Computed values

At the DD-PBE0 on HSE06 geometries level, a substitutional Cl impurity in cubic diamond (carbon) (0 charge state, S = 3/2, near-C2v symmetry) (remark: such values missed their lab check; the ground state is unsure; not corrected for spin contamination) shows a spin-spin dipolar zero-field splitting parameter D of 1414 MHz and an absolute value of the rhombic ZFS parameter E (spin-spin part) of 277 MHz. At the PBEsol on HSE06 geometries level, Zn on Si's site in 4H-SiC in P63mc (4H polytype, charge +1, spin 3/2, on the hexagonal site of Si, about C3v symmetry) (remark: such values missed their lab check; not corrected for spin contamination; values under 150 MHz may be the supercell's) shows a spin-spin dipolar zero-field splitting parameter D of 97 MHz and an absolute value of the rhombic ZFS parameter E (spin-spin part) of 0.00 MHz. At the DD-PBE0 on HSE06 geometries level, the O–O complex (O_i–O_i) in low quartz (silica) (net charge 0, spin quantum number 1, approx. C1 local symmetry) (remark: such values missed their lab check; not corrected for spin contamination; values under 150 MHz may be the supercell's) shows a spin-spin dipolar zero-field splitting parameter D of 61476 MHz and an absolute value of the rhombic ZFS parameter E (spin-spin part) of 89 MHz. According to PBEsol on HSE06 geometries, Al on N's site in wurtzite AlN in P63mc (charge 0, spin 1, about C3v symmetry) (remark: such values missed their lab check; not corrected for spin contamination) has a spin-spin dipolar zero-field splitting parameter D of 3247 MHz and an absolute value of the rhombic ZFS parameter E (spin-spin part) of 0.00 MHz.